Computed values

CuAgCl2 in P-4m2 by DFT-LDA (remark: doubtful: it includes the strain energy of another functional's geometry) → excess enthalpy over a mechanical mixture of F4̄3m CuCl and F4̄3m AgCl 2.764 meV per atom
orthorhombic ScNb₂VB₄ in Amm2, no. 38, (010)-oriented surface, 8.3 Å slab by RPBE → work function Φ 3.22 eV
aurivilliusite (Hg₂OI), ultrathin sheet, layer count 2 by vdW-DF-cx (remark: doubtful: the cells may differ in a second way, such as a distortion that only some of them made, so their differences needn't come from the stated change) → valence band maximum below the vacuum level 5.92 eV
trigonal HfSiC₂ in P3m1, no. 156 by GGA-PBE (remark: doubtful: it includes the strain energy of another functional's geometry) → formation energy -0.16 eV/atom
α-quartz silicon(IV) oxide in P3₂21, no. 154 by GGA-PBE → computed electronic band gap 5.97 eV; vs observed: band gap = 9.0 eV (quartz, approximate)
GeSiO3 in R-3, sheet, 2 layers by GLLB-SC → computed direct band gap 5.874 eV
orthorhombic CoNi₂Al₂ in Imm2, no. 44 by EAM (force field) (remark: doubtful: it relaxed to a cell whose proportions differ from the given one's by over 8%) → bulk modulus B0 178 GPa
Pd in Fm-3m by GGA-PBE → bulk modulus B0 169 GPa; vs observed: bulk modulus = 189 GPa (isothermal)